compound	space group	functional	permittivity at 633 nm (ε1)	permittivity at 633 nm (ε2)
Ag$_{2}$Ga$_{3}$	C2/c	r²SCAN	-24	27
Pt$_{7}$InGe$_{2}$	I4/mmm	r²SCAN	-5.0	26